crystal & space group & case & functional & remark & defect formation energy [eV] \\
\hline
chromium gallium oxide CrGaO3 & R32 & Ga_Cr⁰, 40-atom supercell, elemental reference states & PBEsol & - & 0.07 \\
lithium magnesium silicide Li2MgSi & P-43m & Si_Mg⁰ (next to 8 Li, 2 Mg and 4 Si), 32-atom supercell, elemental reference states & PBE & doubtful: it includes the strain energy of another functional's geometry & 1.40 \\
ordered Ga0.5Al0.5N & P3m1 & V_N⁰ (next to 1 Al and 3 Ga), 32-atom supercell, elemental reference states & PET-OMat-S+D3(BJ) (machine-learned potential) & - & 3.40 \\
In2GaAl2P5 & Cm & neutral Al interstitial, 30-atom cell, from the pure elements & LDA & doubtful: it includes the strain energy of another functional's geometry & 2.40 \\
bct C & I4/mmm & F_i⁰, 32-atom supercell, elemental reference states & r2SCAN & doubtful: it includes the strain energy of another functional's geometry & 8.23 \\
Ni3In2S2 shandite & - & V_In⁰ (8-fold site), 28-atom supercell, elemental reference states & SevenNet-0 (machine-learned potential) & - & 1.25 \\
ordered MgAl0.5In0.5 & P2/m & Al_Mg⁰ (next to 4 Al, 2 In and 6 Mg), 32-atom supercell, elemental reference states & LDA & doubtful: it includes the strain energy of another functional's geometry & 0.31 \\
zinc-blende BP & F-43m & V_B⁰, B-rich limit, 32-atom supercell & LAK & doubtful: it includes the strain energy of another functional's geometry & 4.85 \\
manganese sulfide MnS & R-3m & V_Mn⁰, Mn-rich limit, 28-atom supercell & PET-OMat-S (machine-learned potential) & - & -0.02 \\
cotunnite-type CaH2 & Pnma & V_H⁰ (4-fold site), Ca-rich limit, 24-atom supercell & PW91 & doubtful: it includes the strain energy of another functional's geometry & 0.43 \\
Cu2Cd3Sn3O8 & C2 & neutral O vacancy (next to 1 Cu and 1 Sn), 32-atom cell, from the pure elements & vdW-DF-cx & doubtful: it includes the strain energy of another functional's geometry & 2.92 \\
TaW3Se4Te4 & P3m1 & V_Se⁰ (site 3 of 4), 36-atom supercell, elemental reference states & LDA & doubtful: it includes the strain energy of another functional's geometry & 3.13 \\
Tl3AsSe3 & R3m & As_Se⁰, 28-atom supercell, elemental reference states & PBE & - & 1.59 \\
magnesium cadmium zinc oxide MgCd2ZnO4 & R3m & Cd_Zn⁰, 32-atom supercell, elemental reference states & MACE-MPA-0+D3(BJ) (machine-learned potential) & - & 0.80 \\
LiMg2Ga & Fm-3m & neutral Li-on-Ga antisite, 32-atom cell, from the pure elements & r2SCAN+rVV10 & doubtful: it includes the strain energy of another functional's geometry & 0.74 \\
GaAl5As4Sb2 & P1 & V_Sb⁰ (next to 3 Al and 1 Ga), 24-atom supercell, elemental reference states & SCAN & doubtful: it includes the strain energy of another functional's geometry & 3.27 \\
indium gallium aluminum nitride InGaAl6N8 & Pm & V_N⁰ (site 1 of 8), 32-atom supercell, elemental reference states & PBE & doubtful: it includes the strain energy of another functional's geometry & 4.29 \\
In2GaAs3 & I-4m2 & neutral As interstitial, 30-atom cell, from the pure elements & r2SCAN & doubtful: it includes the strain energy of another functional's geometry & 3.01 \\
ordered TiSi0.5Ge0.5 & P2/m & V_Ti⁰, 24-atom supercell, elemental reference states & SevenNet-l3i5 (machine-learned potential) & - & 0.91 \\
ordered CdS0.5Te0.5 & R3m & V_Cd⁰ (next to 1 S and 3 Te), 28-atom supercell, elemental reference states & r2SCAN & doubtful: it includes the strain energy of another functional's geometry & 2.04 \\
TaSiAs & P4/nmm & V_As⁰, biaxially strained by +1% in the (001) plane, supercell of 24 atoms, pure-element chemical potentials & PET-OMAD-S (machine-learned potential) & - & 2.41 \\
CdI2-type FeI2 & - & V_I⁰, I-rich limit, 24-atom supercell & PET-OMat-S (machine-learned potential) & doubtful: it includes the strain energy of another functional's geometry & 0.53 \\
ZrSiC2 & R3m & V_C⁰ (next to 1 Si), +3.6% biaxial epitaxial strain on (0001) (ordered-phase indexing), 28-atom simulation cell, elemental phases as reference & PBEsol & - & 1.14 \\
half-Heusler LaPtBi & - & H_i⁰, 24-atom supercell, elemental reference states & r2SCAN+D3(BJ) & doubtful: it includes the strain energy of another functional's geometry & 0.70 \\